DFT results

compound	space group	case	method	result
Mg2AlCr3S8	No. 166	-	r2SCAN with spin–orbit coupling	orbital moment per Cr atom (M ∥ c) -0.016 μ_B; local orbital moment on Cr for spin quantisation along the a axis -0.016 μ_B
zinc-blende GeSi	-	point defect H_i	HSE06	E(+/-) - E_VBM 0.51 eV; E_CBM - E(+/-) 0.59 eV
Ba2ZrTiS6	No. 166	-	HSE06 with spin–orbit coupling	relaxation-time-normalized electrical conductivity of the undoped crystal at 300 K 4e-06 ×10¹⁸ per Ω m s
FeCrO2F2	No. 25	-	r²SCAN	TCW -420 K